Simulation summary

HSE06 on r2SCAN+rVV10 geometries run on (Y, Nb)-codoped t-ZrO2 (P42/nmc) with dopants on 6.25% and 6.25% of cation sites, respectively, polar-phase (001) in-plane lattice, ε∥ = -2%, this phase in its lowest-energy epitaxial orientation, single quasirandom Zr28Y2Nb2O64 supercell (remark: the same calculation in r2SCAN+rVV10 missed its lab check) finished: relative energy (polar Pca2_1 film = 0) = 3.6 meV per formula unit
r2SCAN with a full core hole run on amorphous indium zinc oxide with an atomic In:Zn ratio of 1:1, O atom (neighbours Zn at 1.96 Å (which has 5 O), Zn at 1.97 Å (4 O), Zn at 2.04 Å (4 O), In at 2.17 Å (6 O)), undefected host, quenched structure no. 2, broadening width 1 eV, energies corrected to reproduce the experimental peak in ZnO (remark: not checked against measurements; a learned potential made the glass) finished: σ_peak (O K-edge absorption, 1st of 3 peaks) = 1.25 Mb, cross section at the 2nd of 3 maxima in the O K-edge NEXAFS = 0.81 Mb, O K-edge XANES peak cross-section (peak 3 of 3) = 0.43 Mb
r2SCAN with spin–orbit coupling run on rhombohedral Ga2Li3 (R-3m, rhombohedral), DFT-r2SCAN optimised crystal structure finished: ballistic-limit conductance per cross-sectional area, current crossing the (0001) plane = 0.425 ×10¹⁵ S/m², ballistic-limit conductance per cross-sectional area, current crossing the (10-10) plane = 0.496 ×10¹⁵ S/m², ballistic-limit conductance per cross-sectional area, current crossing the (11-20) plane = 0.493 ×10¹⁵ S/m², ballistic-limit conductance per cross-sectional area, current crossing the (10-11) plane = 0.480 ×10¹⁵ S/m²
DFT (PBEsol) run on cubic Fe (Im-3m, cubic), cleavage along a (110) plane doped with Sb at Fe sites, Sb coverage 4.55 atoms nm⁻² or 1 per 4 primitive 1×1 cells of the plane, no net cell charge, cut through a 1.97 Å interlayer gap, Sb embedded in the bulk before separation finished: Sb Bader charge = 0.10 e, shortest Sb-Fe interatomic distance = 2.415 Å, μ(Sb) = 0.09 μB, elongation along the sheet normal = 0.22 Å
a collision-limit estimate on PBE0-D3(BJ) run on gas-phase reaction Mo(CO)5(SMe2) → Mo(CO)5 + Me2S (remark: not checked against measurements) finished: common logarithm of an upper bound on the high-pressure-limit rate constant in s⁻¹ at 200 °C = 3.2, common logarithm of an upper bound on the high-pressure-limit rate constant in s⁻¹ at 300 °C = 5.9, common logarithm of an upper bound on the high-pressure-limit rate constant in s⁻¹ at 400 °C = 7.8
transition-state theory on rev-vdW-DF2//r2SCAN+rVV10 run on clean C54-TiSi2(001) surface, HfCl4 adsorbed on a full inhibitor layer of butylphosphonic acid (bound by BuPO3H2 → PC4H10O3* + H*; 3.8 per nm²), 1.57 nm² of surface per supercell (remark: not checked against measurements; the slab has a lower form; with estimated vibrations) finished: Arrhenius desorption activation energy of the intact molecule at 250 °C = 0.97 eV, log10 of the molecular desorption rate constant in s⁻¹ at 150 °C = 6.0, log10 of the molecular desorption rate constant in s⁻¹ at 250 °C = 8.3, log10 of the molecular desorption rate constant in s⁻¹ at 350 °C = 9.8
r2SCAN-D4//ωB97X-D3(BJ) run on the gas-phase dissociation CoF2(OH) → CoF(OH) + F (remark: not checked against measurements) finished: bond dissociation energy D_0 = 3.73 eV
RPBE ΔSCF on r2SCAN+rVV10 geometries run on bare CoSi2(111), ending in a Si-Co-Si trilayer, O atom (bonded to C; O-C 1.18 Å) of intact adsorbed CoCp(CO)2, coverage 0.91 per nm² (remark: not checked against measurements; partly dissociated, with a bond stretched by over 18%) finished: core-level O 1s binding-energy shift (relative to O bonded to C in gaseous CoCp(CO)2, after adding the adsorbate-free surface's work function) = -2.67 eV
transition-state theory on r2SCAN+rVV10 run on bare WC(0001), ending in W, bis(ethylcyclopentadienyl)ruthenium adsorbed on a full inhibitor layer of aniline (bound by aniline → C6H6N* + ½ H2; 3.4 per nm²), less one molecule per cell,, 0.88 nm² cell, gas at 10 Pa (remark: not checked against measurements; crowded by its periodic images; with estimated vibrations) finished: lg θeq for molecular adsorption at 250 °C, with no reactions considered = -2.6
r2SCAN + Boltzmann transport with a constant mean free path run on B2 AgY, DFT-r2SCAN optimised crystal structure (remark: this method missed its lab check) finished: apparent carrier concentration from the magnitude of the mean Hall coefficient at 295 K = 5.39 ×10²² cm⁻³, Hall mobility per nm of mean free path at 295 K = 0.925 cm²/Vs
r2SCAN+rVV10 run on HCOOH on an otherwise clean Ta(110) surface, molecularly adsorbed at 0.81 per nm² finished: length of the shortest adsorbate-to-surface O-Ta bond = 2.13 Å, length of the shortest adsorbate-to-surface C-Ta bond = 2.23 Å, largest change in C-O bond length on adsorption = 0.216 Å, largest change in C-H bond length on adsorption = -0.007 Å, largest change in O-H bond length on adsorption = -0.001 Å
r2SCAN-D4/SMD//B3LYP-D4 with 12 explicit outer waters run on aqueous complexation reaction [Cu(H2O)6]2+ + C3H3NS = [Cu(C3H3NS)(H2O)5]2+ + H2O, ligand, in any protonation state: thiazole (remark: the same calculation in ωB97M-V/SMD missed its lab check; the method's mean absolute error on like measurements is 1.9 log units) finished: log10 of the stability constant at 25 °C = 3.5
r2SCAN+rVV10 run on OH/H2O-terminated AlN(0001) (3:1 ratio, all surface Al atoms capped), band of the O-H stretch of OH bonded to Al (2 modes per cell), computational cell 1.0 nm² in area (remark: the slab has an unscreened polarization field) finished: average length of the stretching bonds = 0.963 Å
DFT (r2SCAN) run on N at the coincidence interface of Mo(110) with N-terminated TiN(111), areal solute density 1/0.98 nm⁻², commensurate 14:13 surface cells, θ = 0.8°, ε(TiN) = 0.2%, -2.7% (remark: this method missed its lab check; an idealized interface, with no sites tried inside the TiN; the fracture surfaces are metastable) finished: Rice-Wang change in work of separation per solute atom, solute on the TiN fracture surface (negative if embrittling) = 1.73 eV, change in work of separation per unit area, solute on the TiN fracture surface = 0.28 J m-2
r2SCAN on r2SCAN+rVV10 geometries run on Si(100)-(2×1), with one Cl on each dimer atom, surface Cl atom (bonded to Sn of the adsorbate; 2.9 Å above the adsorbate-free surface's top heavy atom) beside reacted Sn(NMe2)4 (split into C4H12Cl2N2Sn (with Cl2 from the slab, with no bond to the surface) and 2 × C2H6N (on Si)), coverage 0.85 per nm² (remark: other products may be lower) finished: Cl Bader charge (ground state) = -0.63 e, net Bader charge of the core-ionized chlorine atom, core-hole charge included = 0.05 e
harmonic transition-state theory on optB88-vdW//rev-vdW-DF2 run on SiH3OCH(CH2N(CH3)2)(CH3)* → SiH3* + dmap* on the Ni/Si-terminated NiSi(111) surface, dmap: 1-dimethylamino-2-propoxide (remark: the same calculation in rev-vdW-DF2 missed its lab check on barriers; the path may rise further; it probably has a faster way to split; only an estimate, as no saddle converged) finished: log10 k_fwd (s⁻¹) at 200 °C = 5.0, log10 k_fwd (s⁻¹) at 300 °C = 6.1, log10 k_fwd (s⁻¹) at 400 °C = 6.8, 300 °C reverse rate constant per site at unit coverages, log10(k/s⁻¹) = -4.1, log10 of the reactive sticking coefficient at 300 °C = -1.8
HSE06 on r2SCAN+rVV10 geometries run on a free-standing (100) film of 6 cation layers cut from non-polar orthorhombic (Pbcn) ZrO2, indexed on a 5.0 × 5.6 × 5.2 Å cell, with 1 H2O taken up on each face per 29 Å² cell (remark: this method missed its lab check; the Pbcn crystal isn't quite a minimum; sensitive to the arrangement of H; the k-mesh can miss a band edge) finished: IP (bulk VBM, average of both sides) = 8.06 eV
rev-vdW-DF2//r2SCAN+rVV10 run on methylated amorphous SiO2 (a model of SiOCH), with 2.8 Si-CH3 and 1.4 OH per nm², reaction O-H* + SiH2(NEt2)2 → O-SiH2(NEt2)* + HNEt2 (SiH2(NEt2)2 = bis(diethylamino)silane) at a full inhibitor layer of (dimethylamino)trimethylsilane (bound by SiMe3(NMe2) + H* → SiC3H9* + C2H7N; 0.7 per nm²), 1.45 nm² cell (remark: not checked against measurements; a higher saddle may lie on the way; an unconfirmed saddle; one patch of a glass that a learned potential made; the slab may have a lower form) finished: transition-state level, with the zero of energy at the separated reactants = 0.30 eV, Ea from the adsorbed state = 1.02 eV, change in transition-state energy due to the inhibitor (inhibited − uninhibited, most favorable site on each) = 0.85 eV
DFT (r2SCAN) run on hydrogen interstitial defect in a-Ga-Zn-O, Ga/Zn = 1/5, charge state +1, H forms a hydroxyl on an O with two Zn neighbours (1.92, 1.95 Å), nearest other O 1.77 Å from H (remark: a learned potential made the glass; this method's wavenumbers just missed their lab check) finished: harmonic O–H bond-stretching wavenumber = 3186 1/cm, d_O-H = 0.991 Å, H Bader charge = 0.62 e
PBE0-D3(BJ) on r2SCAN+rVV10 geometries run on organosilicate glass (SiCOH) with one methyl group to three Si (modelled as Si30C10O55H30), one H2 molecule, at one cell's lowest site, centred 2.37 Å from the nearest atom of the undisturbed glass, closest contact H to H 2.55 Å (remark: not checked against measurements; the glass is a bond-switching model) finished: ΔE_sol (free gas → dissolved state, negative if exothermic) = -0.13 eV
ωB97M-V/SMD//B3LYP-D4 run on HF2⁻-induced splitting of Si(OH)F2-OSiH3 (SiO2 model cluster) at its Si–O bond under aqueous conditions, 1 M etchant, 4 more waters treated explicitly, associative channel (remark: this method missed its lab check; in ωB97M-V/SMD it lies below a neighboring minimum, so is no barrier from that side) finished: ΔG(TS3, H transfer) vs. separated reactants at 25 °C = -6.4 kJ/mol
transition-state theory with Eckart tunneling on PBE0-D3(BJ)//ωB97X-D3(BJ) run on protolytic elimination of CH4 from Nb(CH3)3Cl2 + HCl to form Nb(CH3)2Cl3 in the gas phase (remark: the same calculation in ωB97M-V missed its lab check on rates) finished: log10 k_HPL at 100 °C (k in cm³/molecule/s) = -17.6, log10 k_HPL at 200 °C (k in cm³/molecule/s) = -16.7, log10 k_HPL at 300 °C (k in cm³/molecule/s) = -16.0, log10 k_HPL at 400 °C (k in cm³/molecule/s) = -15.5
r2SCAN ΔSCF on r2SCAN+rVV10 geometries run on bare bixbyite In2O3(111), surface In atom (bonded to 5 O, and to O of the adsorbate; 0.9 Å below the adsorbate-free surface's top heavy atom; one of 2 alike) beside reacted acetylacetone (enol) (split into C5H7O2 (on In) and H (on O)), coverage 0.56 per nm² (remark: other products may be lower) finished: binding energy offset of the indium 3d5/2 photoemission peak from the substrate's own peak = 0.14 eV, In 3d5/2 BE shift from the substrate line (initial-state part only) = -0.01 eV, core-hole screening contribution to the In 3d5/2 BE shift relative to the substrate signal = 0.15 eV
PBEsol on rescaled r2SCAN geometries run on cubic AlRh (Pm-3m, cubic), N_i defect, preferred site, N from NH3 with H2 evolution (remark: not checked against measurements) finished: solution energy without ZPE correction = 3.88 eV, solution energy including r2SCAN zero-point energy = 3.47 eV
DFT (r2SCAN) run on baddeleyite-type HfO2, Si_Hf defect, lowest-energy configuration for each charge state (remark: the supercell may bias an open shell's anisotropy; not checked against measurements) finished: lowest diagonal component of the elastic dipole tensor in its principal axes, for charge state +1 and a Fermi level at the valence band edge (positive if it swells the crystal) = -14.8 eV, intermediate principal component of the defect elastic dipole in charge state +1, Fermi energy at the valence-band maximum, positive for a defect that expands the host = -6.5 eV, largest principal value of the elastic dipole tensor in charge state +1 with the Fermi level at the VBM (positive for lattice expansion) = 0.2 eV
rev-vdW-DF2//r2SCAN+rVV10 run on bare TiN(100), reaction Ru(EtCp)(dmpd) → Ru(EtCp)* + dmpd* (Ru(EtCp)(dmpd) = (2,4-dimethylpentadienyl)(ethylcyclopentadienyl)ruthenium) at a full inhibitor layer of acetic acid (bound by AcOH → C2H3O2* + ½ H2; 5.6 per nm²), 1.78 nm² cell (remark: not checked against measurements; from a constrained structure, not a true saddle) finished: transition-state level, with the zero of energy at the separated reactants = 7.02 eV, change in transition-state energy due to the inhibitor (inhibited − uninhibited, most favorable site on each) = 6.65 eV
r2SCAN+rVV10 run on tetragonal (P42/nmc) Hf0.5Zr0.5O2 with La on 6.25% of the cation sites and compensating vacancies on 1.56% of the O sites, clamped to the polar phase's (001) plane at -3% biaxial strain, in its own lowest orientation, one quasi-random Hf15Zr15La2O63 cell (remark: this method missed its lab check; the tetragonal cell is distorted, and is tetragonal only on average) finished: relative energy (polar Pca2_1 film = 0) = -6.3 meV per formula unit
DFT (LDA) run on wurtzite GaN with La on 8.33% of the cation sites, stress-free, one quasi-random Ga44La4N48 cell, lowest unconstrained path found for polarization reversal in 48 formula units (remark: not checked against measurements) finished: ΔEsw (switching barrier) = 89.0 meV per formula unit
optB88-vdW//rev-vdW-DF2 run on MoO2Cl2 on O-precovered Mo(321) (10.8 O/nm²), slab area 1.11 × 10⁻¹⁴ cm² per cell (remark: the same calculation in rev-vdW-DF2 missed its lab check on clean surfaces; the layer rearranges into a higher form than its reference, and a lower one may exist; an adsorbed state may be short-lived; it may split as it lands) finished: ΔE_ads relative to the clean surface (positive = weaker adsorption) = 3.48 eV
DFT (PBEsol) run on substitutional Sb on the Si sublattice at the (211) twin boundary in C11b WSi2, 0.85 nm² per solute atom (remark: not checked against measurements) finished: Rice-Wang change in work of separation per solute atom, solute at its most stable site on either fracture surface (negative if embrittling) = -1.98 eV
scalar-relativistic ωB97M-V run on pair of neutral W and Os atoms in vacuum, lowest state identified, atoms colliding head-on, vs. initial relative kinetic energy (remark: not checked against measurements) finished: closest-approach distance at 300 eV = 0.984 Å, closest-approach distance at 1000 eV = 0.761 Å, closest-approach distance at 3000 eV = 0.580 Å
r2SCAN+rVV10 run on amorphous Al2O3 with 7.2 OH/nm², reaction O-H* + HfCp2Cl2 → O-Hf(C5H5)Cl2* + CpH (HfCp2Cl2 = dichlorobis(cyclopentadienyl)hafnium), 1.11 nm² of surface per supercell (remark: not checked against measurements; one patch of a glass that a learned potential made; the slab has a lower form) finished: energy of the adsorbed products relative to the separated reactants = -1.34 eV, reaction energy from the separated reactants to the separated products = -0.78 eV, desorption energy E_des of the gas-phase product = 0.56 eV